DFT results

[PBEsol] HfVO4 (space group No. 12): mean atomic volume = 12.8 Å^3/atom